## AgAu2F12 (space group P-1, No. 2)
r2SCAN+rVV10 results
net moment: 0.0 μB per atom

## BaZnCrF7 (space group P21/c)
r2SCAN+U results
electrons per atom (filled shells, F 2p): 5.7
band centre from the valence band top (filled shells, F 2p): -3.49 eV

## Mg2HfNb3N6 (space group C2/m, No. 12)
DFT-r2SCAN results
energy of formation: -1.4 eV per atom

## Ga2GeS (space group I-42d)
r2SCAN shifted to the HSE06 gap results
refractive index at 589 nm (across c): 3.77
refractive index at 589 nm (along c): 4.17

## CuGa2(SeO3)4 (space group P21/c)
r2SCAN+U+rVV10 results
electrons per atom (filled shells, Cu 3d): 9.2
band centre from the valence band top (filled shells, Cu 3d): -3.09 eV
electrons per atom (filled shells, Ga 4s): 0.5
band centre from the valence band top (filled shells, Ga 4s): -6.75 eV
electrons per atom (filled shells, Ga 4p): 0.8
band centre from the valence band top (filled shells, Ga 4p): -4.66 eV

## CuNb4Te2Se6 (space group C2/m)
r2SCAN+rVV10 results
electrons per atom (filled shells, Cu 3d): 9.7
band centre from the Fermi level (filled shells, Cu 3d): -2.66 eV
electrons per atom (filled shells, Nb 4d): 4.2
band centre from the Fermi level (filled shells, Nb 4d): -2.54 eV
electrons per atom (filled shells, Te 5s): 1.8
band centre from the Fermi level (filled shells, Te 5s): -11.00 eV

## Cr2O5 (space group P2_12_12_1, No. 19)
r2SCAN+U results
elastic constant (C44): 45.2 GPa
elastic constant (C55): 59.5 GPa
elastic constant (C66): 48.3 GPa

## Pr3Si2O8Cl (space group C2/c, No. 15)
DFT-r2SCAN results
electron density of states mass: 1.2 m_e
effective density of conduction states at 300 K: 3.3e+19 per cm³
distance to the next conduction band: 0.15 eV
hole mass: 4.5 m_e
hole density of states mass: 7.4 m_e
effective density of valence states at 300 K: 5.1e+20 per cm³

## C20H11F2NO2 (space group P-1, No. 2)
DFT-HSE06 results
calculated band gap: 2.8 eV

## Y2Ir3Si (space group P6_3/mmc, No. 194)
DFT-r2SCAN results
mean interband ε2 from 800 to 2500 nm: 39

## La3Rh2Al9 (space group Immm, No. 71)
DFT-r2SCAN results
elastic constant (C11): 182 GPa
elastic constant (C12): 61.4 GPa
elastic constant (C13): 57.1 GPa
elastic constant (C22): 118 GPa
elastic constant (C23): 55.4 GPa
elastic constant (C33): 152 GPa

## CaCrZr2N4 (space group Cmcm, No. 63)
DFT-r2SCAN results
states at the Fermi level: 0.29 per eV per atom

## W2Ni21B6 (space group Fm-3m, No. 225)
DFT-r2SCAN results
states at Fermi level with spin-orbit coupling: 0.53 per eV per atom
cohesive energy with spin-orbit coupling: 5.33 eV/atom

## Rb2UPuSe6 (space group Fm-3m, No. 225)
r2SCAN+rVV10 results
colour CIELAB (L*): 54
colour CIELAB (a*): -2
colour CIELAB (b*): -5
colour CIELAB (C*): 6

## Cu15Zn4Ge (space group P4/mmm)
DFT-r2SCAN results
volume: 12 Å³ per atom

## RuRhPt2 (space group P4mm, No. 99)
DFT-r2SCAN results
field gradient Vzz (Ru): -1.94 ×10²¹ V/m²
field gradient's asymmetry (Ru): 0.00
quadrupole coupling size (Ru): 21.5 MHz
highest NQR line (Ru): 6.46 MHz
field gradient Vzz (Rh): -1.38 ×10²¹ V/m²
field gradient's asymmetry (Rh): 0.00

## NaSmS2 (space group R-3m)
GW (G0W0 from r2SCAN) results
remark: 4f levels left out
calculated band gap: 3.9 eV

## C10H7BrN2O2 (space group P-1)
r2SCAN+rVV10 results
electron density of states mass: 4.9 m_e
effective density of conduction states at 300 K: 2.7e+20 per cm³
distance to the next conduction band: 0.08 eV
hole mass: 6.6 m_e
hole density of states mass: 8.3 m_e
effective density of valence states at 300 K: 6e+20 per cm³

## Y2B5 (space group P21/c)
DFT-r2SCAN results
interband ε2 (0.5 eV): 43
interband ε2 (0.75 eV): 35
interband ε2 (1 eV): 27
interband ε2 (1.25 eV): 19
interband ε2 (1.5 eV): 15
interband ε2 (2 eV): 14

## TiMnCo2Ir2In2 (space group P-4m2, No. 115)
DFT-r2SCAN results
mean Bader basin volume (Ti): 9.4 Å³
mean Bader basin volume (Mn): 11.0 Å³
mean Bader basin volume (Co): 13.2 Å³
mean Bader basin volume (Ir): 21.5 Å³
mean Bader basin volume (In): 14.5 Å³

## Ca4RhCu (space group C2/c, No. 15)
DFT-r2SCAN results
unscreened plasma energy of free electrons: 2.79 eV
least unscreened plasma energy over polarisations: 2.59 eV
lowest plasmon: 9.73 eV
plasmonic quality −ε1/ε2 at 633 nm: 0.73
sunlight absorbed by an opaque piece: 38 %
daylight through a 10 nm film: 45 %

## CaPd3In6 (space group P2_1/m, No. 11)
DFT-r2SCAN results
states at the Fermi level: 0.35 per eV per atom

## Ti12AgIn3 (space group P4/mmm, No. 123)
DFT-r2SCAN results
net moment: 1.1 μB per atom

## Zn4MnOS4 (space group Cm, No. 8)
r2SCAN shifted to the HSE06 gap results
refractive index at 589 nm (nearly perpendicular to the ac plane): 2.39
refractive index at 589 nm (at 20° from a): 2.40
refractive index at 589 nm (at 50° from c): 2.43